{"formula": "bare W(110)", "case": "one impact of a neutral 25 eV Ar atom, incident along the normal, aimed at a point 0.1 Å from the middle of the widest gap between the top atoms, on a line that passes 1.57 Å from W at the top and 1.73 Å from W at the top, slab at 0 K, at the moment of the greatest force on the projectile", "xc": "r2SCAN meta-GGA", "remark": "not checked against measurements; one trajectory, not a mean", "PE vs. resting slab + distant projectile [eV]": 15.31}
{"formula": "fluorinated m-HfO2(-111) (18.3 F/nm²)", "case": "one impact of a neutral 25 eV Ar atom, incident along the normal, aimed at a point 0.1 Å from the highest Hf atom, on a line that passes 0.54 Å from F 1.8 Å above the top and 0.10 Å from Hf at the top, slab at 0 K, at the moment of the greatest force on the projectile", "xc": "r2SCAN+rVV10 on r2SCAN geometries", "remark": "not checked against measurements; one trajectory, not a mean", "PE vs. resting slab + distant projectile [eV]": 8.95}
{"formula": "(100) surface of silicon, initially bare with p(2×2) buckled dimers, after addition of 10.2 chlorine atoms per square nanometer", "case": "one impact of a neutral 25 eV Ar atom, incident along the normal, aimed at a point 0.1 Å from the highest atom, which is Cl, on a line that passes 0.10 Å from Cl 1.0 Å above the top and 1.68 Å from Si at the top, slab at 0 K, at the moment of the greatest force on the projectile", "xc": "RPBE on r2SCAN geometries", "remark": "not checked against measurements; one trajectory, not a mean", "PE vs. resting slab + distant projectile [eV]": 12.65}
{"formula": "bare Pt(111)", "case": "one impact of a neutral 6.8 eV Xe atom, incident at 30° from the normal, on a line that passes 1.53 Å from Pt at the top and 1.72 Å from Pt at the top, slab at 0 K, at the moment of the greatest force on the projectile", "xc": "r2SCAN+rVV10 on r2SCAN geometries", "remark": "not checked against measurements; one trajectory, not a mean", "PE vs. resting slab + distant projectile [eV]": 2.63}